Within HISS, a near-interface V_Ga at Al2O3/In0.5Ga0.5As(110) (at 1.0 Å into In0.5Ga0.5As off interface 1, the In0.5Ga0.5As (110) upper face bordering Al2O3, with bonds to 3 As and 1 O) (remark: one site in one model; one charge is only metastable; includes a wider rearrangement of the stack; the carrier is trapped on other atoms nearby; not converged with the cell's size; the same calculation in HSE06 missed its lab check) is found to have an E(-1/-2) − EV, with EV of In0.5Ga0.5As of 1.19 eV.